First-principles data

ScF3(100) at its sixfold site, top Sc atom (originally bonded to 6 F) carrying 1 PMe3, 1.62 nm² cell by r²SCAN+rVV10 (remark: a state may be metastable) => Bader charge of the Sc atom 2.21 e, total Bader charge of the ligands 0.19 e, outward displacement of the Sc atom -0.20 Å, length of the Sc atom's shortest bond to the surface 1.96 Å, number of the Sc atom's remaining bonds to the surface 5